Crystal	Space group	Theory	max. longitudinal piezo coefficient e [C/m2]	Maximum longitudinal piezoelectric strain constant [pC/N]	Maximum shear piezoelectric coefficient d [pC/N]	Absolute value of the hydrostatic piezoelectric charge coefficient [pC/N]	Maximum clamped-film piezoelectric constant e31,f [C/m2]	Highest piezoelectric harvester figure of merit [GPa]
SnAg2SiTe4	Fmm2, #42	r2SCAN+rVV10 and r2SCAN	0.28	10.1	25.7	1.6	0.29	0.76